{"formula": "CaRh3Ge2", "sg": "P6/mmm", "xc": "r2SCAN", "lattice constant a [Å]": 5.634, "lattice constant c [Å]": 3.717, "density [g/cm³]": 8.031, "mean distance to the nearest neighbour [Å]": 2.600}
{"formula": "Ru6Cd5P", "sg": "Immm, no. 71", "xc": "HISS", "density of states within about 0.4 eV of the Fermi level [states/eV per atom]": 0.335, "spin polarisation near the Fermi level [%]": -45.30, "largest spin moment on one atom [μB]": 1.968}
{"formula": "C4H9N7", "sg": "P2_1/m, no. 11", "case": "at p = 8 GPa", "xc": "HSEsol", "remark": "doubtful", "hole mass (harmonic mean over directions) [m_e]": 3.844}
{"formula": "ordered NbW0.5Mo0.5", "sg": "P4/mmm, no. 123", "xc": "PBEsol+DMFT", "largest lasting moment of a d shell in the paramagnet [μB]": 0.049, "largest instantaneous moment of a d shell [μB]": 1.750, "mass enhancement of the quasiparticles": 1.061}
{"formula": "SrHfF6", "sg": "R-3, no. 148", "xc": "PET-MAD-S 1.6 (machine-learned potential)", "remark": "without LO-TO splitting", "highest zone-center phonon [cm⁻¹]": 624}
{"formula": "Cs2SiS3", "sg": "C2/m, no. 12", "xc": "PBEsol", "formation energy [eV per atom]": -1.2}
{"formula": "Ba3Ca2Nb4O15", "sg": "P3m1, no. 156", "case": "constrained to the Ba3Sr2Nb4O15 lattice", "xc": "DD-PBE0", "calculated band gap [eV]": 4.4}
{"formula": "SrNiRuGe2", "sg": "I-4m2, no. 119", "case": "biaxially strained by +0.8% in the (100) plane", "xc": "r²SCAN-L", "volume [Å³ per atom]": 19}
{"formula": "montroydite (HgO)", "case": "uniaxial strain ∥ [100]: +0.75%", "xc": "r²SCAN+rVV10", "hole mass (harmonic mean over directions) [m_e]": 1.219, "energy relative to the unstrained cell [meV/atom]": 0.255, "uniaxial stress, positive in tension [GPa]": 0.664}
{"formula": "Hf2Nb2Ge3", "sg": "R-3m, no. 166", "xc": "MACE-MPA-0 (machine-learned potential)", "elastic constant C44 [GPa]": 81.76, "Poisson's ratio (Hill average)": 0.361, "longitudinal speed of sound in a polycrystal [km/s]": 4.184, "transverse speed of sound in a polycrystal [km/s]": 1.948, "elastic Debye temperature [K]": 242.8}
{"formula": "WRe2S2Se4", "sg": "Cm, no. 8", "xc": "r²SCAN+D3(BJ)", "calculated band gap [eV]": 0.2}
{"formula": "MoCl6", "sg": "P-31m, no. 162", "xc": "LDA", "electron effective mass [electron masses]": 1.04}
{"formula": "Fe2S2ClI", "sg": "Pmm2", "xc": "r²SCAN+SOC", "density of states within about 0.2 eV of the Fermi level [states/eV per atom]": 0.487, "largest spin moment on one atom [μB]": 2.903, "largest orbital moment on one atom, in size [μB]": 0.091}
{"formula": "C6H2I2N2O", "sg": "P2_12_12_1, no. 19", "xc": "rVV10", "lowest optical phonon at the zone centre (negative if imaginary) [cm⁻¹]": 14.55}
{"formula": "K2SnBr6", "sg": "I4/m, no. 87", "xc": "r2SCAN", "onset of strong absorption (10 per μm) [eV]": 2.918, "reflectance at 589 nm [%]": 12.24, "refractive index at 589 nm": 2.076, "extinction coefficient at 589 nm": 0.006, "refractive index at 193 nm": 2.155, "extinction coefficient at 193 nm": 0.583}
{"formula": "SrTiO3", "sg": "I4/m, no. 87", "case": "+2% (001) biaxial strain, out-of-plane dimension fixed", "xc": "PBEsol", "mean distance to the nearest neighbour [Å]": 1.939, "shortest distance from Ti to its first shell of neighbours [Å]": 1.798, "longest distance from Ti to its first shell of neighbours [Å]": 1.937}